Computed values

Formula  Symmetry  Functional  Result
Be2BaB2N4  Amm2  r²SCAN  magnetic moment 0.00 μB/atom
Ca3La3(BO3)5  P63mc  HSE  calculated band gap 6.54 eV